{"compound": "tetragonal intermetallic Mg2YFe2", "space_group": "I4/mmm, tetragonal", "method": "DFT-PBEsol", "formation energy from the elements [eV/atom]": 0.20}